PBEsol gives the band of the Hf-N stretch of N bonded to two C and Hf (mixed with the rock of CH3 bonded to C; one mode per cell) at the reacting site before the step O-Hf(NEtMe)(OH)2* + H2O → O-Hf(OH)3* + HNEtMe (earlier: Hf(NEtMe)4 binds at O-H and loses NEtMe as HNEtMe, then H2O replaces the grafted group's NEtMe with OH, releasing HNEtMe (twice)) on SiO2(101) (α-cristobalite, 4.9 single silanols/nm²) (1.6 nm² cell) (remark: not checked against measurements; less sure, as it couples to atoms that were held) an integrated IR absorption intensity per cell, polarised along the surface normal of 16 km/mol.